Simulation summary

[r2SCAN+rVV10] HfO2(-111) (monoclinic, hydroxylated, terminal OH 2.3/nm², bridging OH 2.3/nm²), loss peak (mostly the O-H stretch of OH bonded to Hf) in the infrared difference spectrum (after less before, reacting groups only, field normal to the surface, 20 cm-1 line width) of the step O-H* + Hf(OMe)4 → O-Hf(OMe)3* + MeOH, 1.3 nm² cell (remark: such values missed their lab check in r2SCAN+rVV10; the product may have lower forms): harmonic wavenumber = 3809 cm-1